A periodically ordered alloy containing 1 C_Si per 16 Si lattice sites in silicon (Fd$\bar{3}$m) (Si$_{15}$C (F$\bar{4}$3m), uncharged cell, stretched in the [111] direction with all other strains free to relax) was studied in DFT-r2SCAN (remark: on a k-mesh that may miss the band edges), where its calculated E$_{LUMO}$ − E$_{HOMO}$ at tensile strain ε = 10% (0 in case of carrier doping by the impurity) equals 0.00 eV. Within DFT-r2SCAN, the Σ9 (111)/(-1-15)[1-10] asymmetric tilt grain boundary in diamond-cubic Ge (remark: from thin grains and few k-points, so it can be tenths of an eV off; the two grains' band edges are offset, which narrows the gap) is found to have a calculated electronic band gap of 0.08 eV. (10$\bar{1}$0) cleavage through a layer of substitutional Ga on Al sites in aluminum nitride (P6$_3$mc) (wurtzite phase, Ga areal density 1.62 nm⁻², i.e. 1 per 4 in-plane primitive cells, no net charge, cleavage between atomic layers separated by 1.79 Å, mixed Al/N termination on each side) was studied in DFT-r2SCAN (remark: on a k-mesh that may miss the band edges), where its calculated bandgap at a rigid opening displacement of 0.25 Å equals 4.51 eV, its calculated bandgap at a rigid opening displacement of 0.45 Å equals 4.19 eV, its calculated bandgap at a rigid opening displacement of 0.65 Å equals 3.83 eV, its calculated bandgap at a rigid opening displacement of 0.9 Å equals 3.27 eV, its calculated bandgap at a rigid opening displacement of 1.4 Å equals 2.33 eV and its calculated bandgap at a rigid opening displacement of 2.2 Å equals 1.71 eV. Within HSE06 on r2SCAN geometries, an ordered alloy with Al on 1 of 6 Ga sites in GaN (P63mc) (wurtzite structure, neutral Ga5AlN6 cell of symmetry P31m, in shear on (10-10) along [-12-10], other stresses relaxed) (remark: on a coarse k-mesh that may miss the band edges) is found to have a band gap at the r2SCAN peak stress (highest occupied to lowest unoccupied level, zero if the solute adds carriers) of 2.72 eV.